Crystal & Case & Theory & Remark & Result \\
\hline
(111) face of bare nickel & ordered monolayer of the carboxylic acid C13H26O2 (R-COOH → RCOO* + ½ H2, R = dodecyl), 4.81 molecules per nm², 1 per cell & rev-vdW-DF2 & this kind of calculation missed its lab check; such changes were mostly too negative & work function shift relative to the uncoated surface -1.55 eV \\
(111) face of bare aluminum & ordered monolayer of the carboxylic acid C8H8O2 (R-COOH → RCOO* + ½ H2, R = benzyl), 4.84 molecules per nm², 2 per cell & optB88-vdW on rev-vdW-DF2 geometries & this kind of calculation missed its lab check; such changes were mostly too negative; noisy by about 0.05 eV; a thicker slab binds a little more weakly & work function shift relative to the uncoated surface -1.40 eV \\
anatase-type TiO₂ with a clean exposed (101) plane & ordered monolayer of the carboxylic acid C12H22O2 (R-COOH → RCOO* + H*, R = undec-10-enyl, H* on a surface anion), 2.58 molecules per nm², 1 per cell & optB88-vdW on rev-vdW-DF2 geometries & this kind of calculation missed its lab check; such changes were mostly too negative & ΔΦ (vacuum level shift, no band bending) -1.27 eV \\
bare θ-TaN(0001), ending in Ta & ordered monolayer of the thiol C18H38S (R-SH → RS* + ½ H2, R = octadecyl), 3.84 molecules per nm², 2 per cell & rev-vdW-DF2 & this kind of calculation missed its lab check; such changes were mostly too negative & work function shift relative to the uncoated surface -1.90 eV \\
bare hexagonal La2O3(0001) & ordered monolayer of the sulfonic acid C6H6O3S (R-SO3H → RSO3* + H*, R = phenyl, H* on a surface anion), 2.99 molecules per nm², 2 per cell & BEEF-vdW on rev-vdW-DF2 geometries & this kind of calculation missed its lab check; such changes were mostly too negative; includes a rearrangement of the surface & ΔΦ (vacuum level shift, no band bending) -1.58 eV \\
(0001) face of bare cobalt & ordered monolayer of the sulfonic acid C6H6O3S (R-SO3H → RSO3* + ½ H2, R = phenyl), 3.81 molecules per nm², 2 per cell & optB88-vdW on rev-vdW-DF2 geometries & this kind of calculation missed its lab check; such changes were mostly too negative; noisy by about 0.05 eV & work function shift relative to the uncoated surface -2.59 eV \\
(111) face of bare rhodium & ordered monolayer of the carboxylic acid C7H6O2 (R-COOH → RCOO* + ½ H2, R = phenyl), 4.6 molecules per nm², 2 per cell & BEEF-vdW on rev-vdW-DF2 geometries & this kind of calculation missed its lab check; such changes were mostly too negative & work function shift relative to the uncoated surface -1.69 eV \\
clean NiAl(110) surface & ordered monolayer of the phosphonic acid C12H24F3O3P (R-PO(OH)2 → RPO3H* + ½ H2, R = 12,12,12-trifluorododecyl), 2.89 molecules per nm², 1 per cell & r²SCAN+rVV10 on rev-vdW-DF2 geometries & this kind of calculation missed its lab check; such changes were mostly too negative & work function shift relative to the uncoated surface -1.22 eV \\
clean RuO₂(110) surface & ordered monolayer of the thiol C8H18S (R-SH → RS* + H*, R = octyl, H* on a surface anion), 2.55 molecules per nm², 1 per cell & r²SCAN+rVV10 on rev-vdW-DF2 geometries & this kind of calculation missed its lab check; r2SCAN+rVV10's magnetism here may be an artefact; such changes were mostly too negative; without spin, though the layer may be magnetic & work function shift relative to the uncoated surface -0.77 eV \\
pristine (010) surface of β-Ga₂O₃ & ordered monolayer of the sulfonic acid C10H5F17O3S (R-SO3H → RSO3* + H*, R = 1H,1H,2H,2H-perfluorodecyl, H* on a surface anion), 2.91 molecules per nm², 2 per cell & rev-vdW-DF2 & this kind of calculation missed its lab check; such changes were mostly too negative & ΔΦ (vacuum level shift, no band bending) 0.68 eV \\
bare Pt(111) & ordered monolayer of the carboxylic acid C12H22O2 (R-COOH → RCOO* + ½ H2, R = undec-10-enyl), 4.28 molecules per nm², 2 per cell & rev-vdW-DF2 & this kind of calculation missed its lab check; such changes were mostly too negative & work function shift relative to the uncoated surface -1.70 eV \\
(111) face of bare iridium & ordered monolayer of the alkyne C8H6 (R-C≡CH → RCC* + ½ H2, R = phenyl), 4.49 molecules per nm², 2 per cell & rev-vdW-DF2 & this kind of calculation missed its lab check; such changes were mostly too negative & work function shift relative to the uncoated surface -2.48 eV \\
bare monoclinic ZrO₂(001) substrate & ordered monolayer of the sulfonic acid C12H26O3S (R-SO3H → RSO3* + H*, R = dodecyl, H* on a surface anion), 2.48 molecules per nm², 2 per cell & optB88-vdW on rev-vdW-DF2 geometries & this kind of calculation missed its lab check; such changes were mostly too negative; the surface may rebuild to a lower form; includes a rearrangement of the surface & ΔΦ (vacuum level shift, no band bending) -1.04 eV \\
(110) face of bare tantalum & ordered monolayer of the alkyne C10H18 (R-C≡CH → RCC* + ½ H2, R = octyl), 5.21 molecules per nm², 2 per cell & BEEF-vdW on rev-vdW-DF2 geometries & this kind of calculation missed its lab check; such changes were mostly too negative & work function shift relative to the uncoated surface -0.79 eV \\
clean RuAl(110) surface & ordered monolayer of the phosphonic acid C6H7O3P (R-PO(OH)2 → RPO3* + H2, R = phenyl), 3.19 molecules per nm², 2 per cell & BEEF-vdW on rev-vdW-DF2 geometries & this kind of calculation missed its lab check; r2SCAN+rVV10's magnetism here may be an artefact; such changes were mostly too negative; the molecules pull a cation off the surface, and may etch it & work function shift relative to the uncoated surface -1.45 eV \\
bare Ag(111) & ordered monolayer of the alkyne C6H10 (R-C≡CH → RCC* + ½ H2, R = butyl), 4.63 molecules per nm², 1 per cell & BEEF-vdW on rev-vdW-DF2 geometries & this kind of calculation missed its lab check; such changes were mostly too negative & work function shift relative to the uncoated surface -1.41 eV \\
bare W(110) & ordered monolayer of the carboxylic acid C7H5F9O2 (R-COOH → RCOO* + ½ H2, R = 1H,1H,2H,2H-perfluorohexyl), 2.36 molecules per nm², 1 per cell & optB88-vdW on rev-vdW-DF2 geometries & this kind of calculation missed its lab check; such changes were mostly too negative; noisy by about 0.05 eV; a carboxylate has bent over, and binds through its carbon too & work function shift relative to the uncoated surface 0.30 eV \\
4H-SiC(0001), with one OH on each top Si atom & ordered monolayer of the silanetriol C7H10O3Si (O-H* + R-Si(OH)3 → O-Si(OH)2R* + H2O, R = benzyl), 4.07 molecules per nm², 2 per cell & rev-vdW-DF2 & this kind of calculation missed its lab check; on the hexagonally stacked one of this polytype's two terraces; such changes were mostly too negative; the silanes aren't cross-linked; the uncoated slab has two close forms, which differ in work function & ΔΦ (vacuum level shift, no band bending) 1.06 eV \\
clean GaN(101̄0) surface & ordered monolayer of the phosphonic acid C7H9O3P (R-PO(OH)2 → RPO3H* + H*, R = benzyl, H* on a surface anion), 3.04 molecules per nm², 1 per cell & BEEF-vdW on rev-vdW-DF2 geometries & this kind of calculation missed its lab check; such changes were mostly too negative; protons moved, so the layer isn't quite the equation's product & ΔΦ (vacuum level shift, no band bending) 0.84 eV \\
clean TiC(100) surface & ordered monolayer of the phosphonic acid C12H27O3P (R-PO(OH)2 → RPO3H* + ½ H2, R = dodecyl), 3.57 molecules per nm², 1 per cell & r²SCAN+rVV10 on rev-vdW-DF2 geometries & this kind of calculation missed its lab check; such changes were mostly too negative & work function shift relative to the uncoated surface -0.12 eV \\
(111) face of bare gold & ordered monolayer of the phosphonic acid C6H7O3P (R-PO(OH)2 → RPO3* + H2, R = phenyl), 3.43 molecules per nm², 1 per cell & BEEF-vdW on rev-vdW-DF2 geometries & this kind of calculation missed its lab check; such changes were mostly too negative; without the herringbone reconstruction & work function shift relative to the uncoated surface 0.06 eV \\
unpassivated (101̄0) face of wurtzite ZnO & ordered monolayer of the alcohol C18H38O (R-OH → RO* + H*, R = octadecyl, H* on a surface anion), 3.98 molecules per nm², 2 per cell & optB88-vdW on rev-vdW-DF2 geometries & this kind of calculation missed its lab check; such changes were mostly too negative; protons moved, so the layer isn't quite the equation's product & ΔΦ (vacuum level shift, no band bending) -0.91 eV \\
bare Cu(100) & ordered monolayer of C6H6O (R-OH → RO* + ½ H2, R = phenyl), 5.26 molecules per nm², 2 per cell & rev-vdW-DF2 & this kind of calculation missed its lab check; such changes were mostly too negative & work function shift relative to the uncoated surface -0.55 eV \\
pristine α-Al₂O₃(11̄02) & ordered monolayer of the sulfonic acid C8H18O3S (R-SO3H → RSO3* + H*, R = octyl, H* on a surface anion), 4.11 molecules per nm², 1 per cell & optB88-vdW on rev-vdW-DF2 geometries & this kind of calculation missed its lab check; such changes were mostly too negative & ΔΦ (vacuum level shift, no band bending) -1.05 eV \\
Si(110), with one H on each top Si atom & ordered monolayer of the alkene C12H7F17 (Si-H* + R-CH=CH2 → Si-CH2CH2R*, R = 1H,1H,2H,2H-perfluorodecyl), 2.39 molecules per nm², 1 per cell & r²SCAN+rVV10 on rev-vdW-DF2 geometries & this kind of calculation missed its lab check; such changes were mostly too negative & ΔΦ (vacuum level shift, no band bending) -0.22 eV \\
clean AlN(101̄0) surface & ordered monolayer of the carboxylic acid C12H24O2 (R-COOH → RCOO* + H*, R = undecyl, H* on a surface anion), 2.59 molecules per nm², 2 per cell & rev-vdW-DF2 & this kind of calculation missed its lab check; such changes were mostly too negative & ΔΦ (vacuum level shift, no band bending) -1.44 eV \\
bare tetragonal SrTiO3(001), SrO-ended & ordered monolayer of the carboxylic acid C7H6O2 (R-COOH → RCOO* + H*, R = phenyl, H* on a surface anion), 2.2 molecules per nm², 2 per cell & BEEF-vdW on rev-vdW-DF2 geometries & this kind of calculation missed its lab check; such changes were mostly too negative & ΔΦ (vacuum level shift, no band bending) 1.77 eV \\
H-terminated diamond(111), with one H on each top C atom & ordered monolayer of the alkene C20H40 (C-H* + R-CH=CH2 → C-CH2CH2R*, R = octadecyl), 3.65 molecules per nm², 1 per cell & r²SCAN+rVV10 on rev-vdW-DF2 geometries & this kind of calculation missed its lab check; such changes were mostly too negative & ΔΦ (vacuum level shift, no band bending) -0.34 eV \\
bare monoclinic HfO₂(001) substrate & ordered monolayer of the phosphonic acid C6H2F5O3P (R-PO(OH)2 → RPO3H* + H*, R = pentafluorophenyl, H* on a surface anion), 2.53 molecules per nm², 2 per cell & r²SCAN+rVV10 on rev-vdW-DF2 geometries & this kind of calculation missed its lab check; such changes were mostly too negative; the surface may rebuild to a lower form; protons moved, so the layer isn't quite the equation's product; includes a rearrangement of the surface & ΔΦ (vacuum level shift, no band bending) -1.05 eV \\
bare rutile GeO₂(110) & ordered monolayer of the amine C10H6F17N (R-NH2 → RNH2*, R = 1H,1H,2H,2H-perfluorodecyl), 2.24 molecules per nm², 2 per cell & r²SCAN+rVV10 on rev-vdW-DF2 geometries & this kind of calculation missed its lab check; sensitive to the slab's thickness; such changes were mostly too negative & ΔΦ (vacuum level shift, no band bending) -1.60 eV \\
bare Ru(0001) & ordered monolayer of the phosphonic acid C10H6F17O3P (R-PO(OH)2 → RPO3H* + ½ H2, R = 1H,1H,2H,2H-perfluorodecyl), 3.17 molecules per nm², 2 per cell & r²SCAN+rVV10 on rev-vdW-DF2 geometries & this kind of calculation missed its lab check; such changes were mostly too negative & work function shift relative to the uncoated surface -0.52 eV \\
bare Pd(111) & ordered monolayer of the amine C10H6F17N (R-NH2 → RNH2*, R = 1H,1H,2H,2H-perfluorodecyl), 2.54 molecules per nm², 1 per cell & r²SCAN+rVV10 on rev-vdW-DF2 geometries & this kind of calculation missed its lab check; r2SCAN+rVV10's magnetism here may be an artefact; such changes were mostly too negative & work function shift relative to the uncoated surface -1.30 eV \\